{"formula": "RuFe2Ga", "sg": "F-43m", "case": "neutral antisite Ru on the Fe sublattice (next to 4 Fe and 4 Ru), 32 atoms per supercell, pure elements as reference", "xc": "PBEsol", "E_form [eV]": 0.91}
{"formula": "Ba2TiMoO6", "sg": "I4/mmm", "case": "neutral B interstitial defect, 30 atoms per supercell, pure elements as reference", "xc": "PBEsol", "E_form [eV]": 6.29}